Simulation summary

compound; case; functional; remark; result
indium zinc oxide (amorphous, 1 In per 1 Zn); "metal with a share of the trapped electrons at an O vacancy holding one H (charge -1; with two electrons trapped on metals)"; r²SCAN ΔSCF; "not checked against measurements; a learned potential made the glass; without the cell's charged background, about 0.2 eV higher per unit of positive charge; most sites may ionize in a larger cell; some sites aren't minima in HSE06; most sites are probably less stable than at charge +1"; "core-level In 3d binding-energy shift (relative to its element's mean in the defect-free film, mean over 8 sites where that is In) -0.31 eV; core-level In 3d binding-energy shift (relative to its element's mean in the defect-free film, lowest of 8 sites where that is In) -0.57 eV; core-level In 3d binding-energy shift (relative to its element's mean in the defect-free film, highest of 8 sites where that is In) -0.01 eV"
a-InGaZnO4 at a low density of 5.53 g/cm³; "In atom (with a share of the trapped electrons; neighbours O at 2.14, 2.18 and 2.22 Å; nearest metal In at 3.05 Å; 4.12 Å from the defect) at interstitial H (charge -1; as a hydroxyl; nearest metals Ga at 2.4 Å, Ga at 2.5 Å, Zn at 2.5 Å, Zn at 2.7 Å and In at 2.9 Å)"; LAK ΔSCF on r²SCAN geometries; "not checked against measurements; a learned potential made the glass; metals trap two of the electrons, and in HSE06 such forms are almost never as stable as charge +1; includes a lasting rearrangement of the glass; without the cell's charged background, about 0.2 eV higher per unit of positive charge"; core-level In 3d binding-energy shift (relative to its element's mean in the defect-free film) -0.18 eV
amorphous 5:1:6 indium-gallium-zinc oxide; "In atom (neighbours O at 2.12, 2.14, 2.17, 2.27, 2.33 and 2.41 Å; nearest metal Zn at 3.02 Å), non-defective cell, melt-quench realization 4"; HSE06 ΔSCF on r²SCAN geometries; "not checked against measurements; a learned potential made the glass"; core-level In 3d binding-energy shift (relative to its element's mean in the defect-free film) 0.04 eV
amorphous In3GaZn2O8 capped with amorphous HfO2; "In atom (bonded to 4 O at 2.06 to 2.20 Å and 1 N at 2.20 Å; bonded to the added N; 3.1 Å into the amorphous In3GaZn2O8 from the interface) at N on O's site with added H (charge 0; 2.4 Å into the amorphous In3GaZn2O8 from the interface) in a stack"; PBEsol ΔSCF on HSE06 geometries; "atoms' shifts narrowly missed their lab check; one small model of the interface; a lower structure may be missing"; "core-level In 3d binding-energy shift (relative to the mean line inside the amorphous In3GaZn2O8 without the defect) -0.34 eV; initial-state part of the In 3d shift (relative to the mean line inside the amorphous In3GaZn2O8 without the defect) -0.25 eV; final-state (screening) part of the In 3d shift (relative to the mean line inside the amorphous In3GaZn2O8 without the defect) -0.09 eV"
amorphous 4:1:1 indium-gallium-zinc oxide; "In atom (neighbours O at 2.09, 2.10, 2.12, 2.16 and 2.22 Å; nearest metal Zn at 3.12 Å; 2.29 Å from the defect) at an O vacancy (charge +2; the missing O was bonded to 4 In; nearest metals In at 2.3 Å, In at 2.3 Å, In at 2.5 Å, In at 2.6 Å and Ga at 3.7 Å)"; LAK ΔSCF on r²SCAN geometries; "not checked against measurements; a learned potential made the glass; without the cell's charged background, about 0.2 eV higher per unit of positive charge"; core-level In 3d binding-energy shift (relative to its element's mean in the defect-free film) 0.44 eV
amorphous 5:1:3 indium-gallium-zinc oxide; "In atom (with a share of the trapped electrons; neighbours O at 2.07, 2.18, 2.29 and 2.46 Å; nearest metal In at 2.87 Å; 3.53 Å from the defect) at interstitial H (charge -1; as a hydroxyl; nearest metals Zn at 2.6 Å, In at 2.8 Å, In at 2.9 Å, In at 3.1 Å and In at 3.1 Å)"; LAK ΔSCF on r²SCAN geometries; "not checked against measurements; a learned potential made the glass; metals trap two of the electrons, and in HSE06 such forms are almost never as stable as charge +1; includes a lasting rearrangement of the glass; without the cell's charged background, about 0.2 eV higher per unit of positive charge"; core-level In 3d binding-energy shift (relative to its element's mean in the defect-free film) -0.15 eV
indium zinc oxide (amorphous, 5 In per 1 Zn); "In atom (with a share of the trapped electrons; neighbours O at 2.19, 2.24, 2.27, 2.29 and 2.40 Å; nearest metal In at 2.99 Å; 2.01 Å from the defect) at an O vacancy (charge 0; the missing O was bonded to 4 In; nearest metals In at 1.8 Å, In at 2.0 Å, In at 2.8 Å, In at 2.8 Å and In at 3.7 Å)"; HSE06 ΔSCF on r²SCAN geometries; "not checked against measurements; a learned potential made the glass; the structure isn't a minimum in HSE06; it may ionize in a larger cell; includes a lasting rearrangement of the glass"; core-level In 3d binding-energy shift (relative to its element's mean in the defect-free film) -0.82 eV
glassy In2O3; "In atom (neighbours O at 2.10, 2.25, 2.25, 2.26, 2.27 and 2.28 Å; nearest metal In at 3.19 Å), non-defective cell, melt-quench realization 3"; LAK ΔSCF on r²SCAN geometries; "not checked against measurements; a learned potential made the glass"; core-level In 3d binding-energy shift (relative to its element's mean in the defect-free film) 0.16 eV
indium zinc oxide (amorphous, 2 In per 1 Zn); "In atom (neighbours O at 2.10, 2.12, 2.12 and 2.18 Å; H at 1.75 Å; nearest metal In at 3.22 Å; 1.75 Å from the defect) at interstitial H (charge -1; as H on metal; nearest metals In at 1.8 Å, In at 1.9 Å, Zn at 2.9 Å, In at 3.0 Å and Zn at 3.4 Å)"; LAK ΔSCF on r²SCAN geometries; "not checked against measurements; a learned potential made the glass; usually not the lowest form at this charge; without the cell's charged background, about 0.2 eV higher per unit of positive charge"; core-level In 3d binding-energy shift (relative to its element's mean in the defect-free film) -0.19 eV
amorphous 1:1:4 indium-gallium-zinc oxide; "In atom (with a share of the trapped electrons; neighbours O at 2.10, 2.20, 2.30 and 2.40 Å; nearest metal Zn at 2.68 Å; 4.08 Å from the defect) at interstitial H (charge -1; as a hydroxyl; nearest metals Ga at 2.4 Å, Zn at 2.5 Å, Zn at 2.6 Å, Ga at 2.8 Å and Ga at 3.0 Å)"; r²SCAN ΔSCF; "not checked against measurements; a learned potential made the glass; it may ionize in a larger cell; metals trap two of the electrons, and in HSE06 such forms are almost never as stable as charge +1; without the cell's charged background, about 0.2 eV higher per unit of positive charge"; core-level In 3d binding-energy shift (relative to its element's mean in the defect-free film) -0.59 eV
amorphous HfO2 on amorphous InGa3Zn2O8; "In atom (bonded to 3 O at 2.04 to 2.13 Å and 1 N at 2.31 Å; bonded to the added N; 5.9 Å into the amorphous InGa3Zn2O8 from the interface) at an O vacancy with added N (charge +1; 6.7 Å into the amorphous InGa3Zn2O8 from the interface) in a stack"; r²SCAN ΔSCF on HSE06 geometries; "atoms' shifts narrowly missed their lab check; one small model of the interface; includes a wider rearrangement of the stack"; core-level In 3d binding-energy shift (relative to the same atom without the defect) 0.07 eV
amorphous 2:1:1 indium-gallium-zinc oxide; "In atom (neighbours O at 2.11, 2.15, 2.17, 2.23, 2.36 and 2.47 Å; nearest metal Ga at 3.12 Å), non-defective cell, melt-quench realization 3"; LAK ΔSCF on r²SCAN geometries; "not checked against measurements; a learned potential made the glass"; core-level In 3d binding-energy shift (relative to its element's mean in the defect-free film) 0.24 eV